Computed values

Compound	Symmetry	Theory	Result
HfNbWFe3	R3m	r2SCAN	bulk modulus 180 GPa
CoSe (cobalt(II) selenide)	P4<sub>2</sub>/mnm	r2SCAN+rVV10	largest atomic moment 2.18 μB; magnetisation 0.00 T; lead of parallel spins over the best other order -210.3 meV per magnetic atom